PBEsol on HSE06 geometries run on a-SiO2-coated a-InGaZnO4 (model structure 2), O vacancy with added 2 Cl (charge 0; 1.9 Å into the amorphous InGaZnO4 from the interface; nearest its centre are Cl at 1.4 Å, Zn at 1.7 Å and Zn at 2.1 Å) in a stack (remark: atoms' shifts narrowly missed their lab check; one small model of the interface; includes a wider rearrangement of the stack) finished: initial-state shift in the 2p binding energy of one zinc atom caused by the defect centered 4.1 Å away = -0.02 eV, initial-state shift in the 1s binding energy of one oxygen atom caused by the defect centered 4.2 Å away = 0.07 eV, initial-state shift in the 1s binding energy of one oxygen atom caused by the defect centered 4.4 Å away = -0.52 eV, initial-state shift in the 2p binding energy of one gallium atom caused by the defect centered 4.8 Å away = -0.19 eV, initial-state shift in the 2p binding energy of one zinc atom caused by the defect centered 5.0 Å away = 0.35 eV, initial-state shift in the 1s binding energy of one oxygen atom caused by the defect centered 5.2 Å away = 0.08 eV
PBEsol on HSE06 geometries run on amorphous HfO2 on amorphous InGaZn4O7, O vacancy with 2 N in place of 2 O beside it (charge +6; 1.3 Å into the amorphous InGaZn4O7 from the interface; nearest its centre are N at 1.5 Å, N at 1.9 Å and O at 1.9 Å) in a stack (remark: atoms' shifts narrowly missed their lab check; one small model of the interface; includes a wider rearrangement of the stack; an unsure alignment; atoms move off their sites; the defect has rebonded away from its first site) finished: defect-induced Zn 2p XPS binding energy shift in the initial-state approximation for the one atom of the lower-valued of 2 types located 2.9 Å from the center of the defect = 0.10 eV, initial-state Zn 2p core-level shift (CLS) in binding energy due to the defect for a single atom at 2.9 Å from its centre (higher in value of 2 inequivalent sites there) = 0.44 eV, initial-state shift in the 1s binding energy of one oxygen atom caused by the defect centered 3.0 Å away = 0.98 eV, initial-state shift in the 1s binding energy of one oxygen atom caused by the defect centered 3.1 Å away = 0.08 eV, initial-state shift in the 1s binding energy of one oxygen atom caused by the defect centered 3.2 Å away = 1.31 eV, average initial-state Zn 2p BE shift due to the defect for 2 atoms 3.5 Å from its center = 0.29 eV